Within DFT-PBEsol, Pd4 Pt1 S1 (C2/m, #12) is found to have an average distance from the S site to its 12 nearest neighbors of 2.745 Å.